First-principles data

| Formula | Symmetry | Method | Long-wavelength birefringence in the independent-particle approximation | Index of refraction n(λ → ∞) at the independent-particle level |
|---|---|---|---|---|
| orthorhombic BaHgSe2 | Cmc21 | r2SCAN with independent particles and vdW-DF-cx's gap, at long wavelengths | 0.083 | 2.98 |
| tetragonal LiNbMoO6 | P-421m | r2SCAN with independent particles and HSE06's gap, at long wavelengths | 0.083 | 2.32 |